According to DFT (r2SCAN), Mn2Al (Cmcm) has an absorptive part ε_2 of the interband dielectric function averaged from 800 to 2500 nm of 28.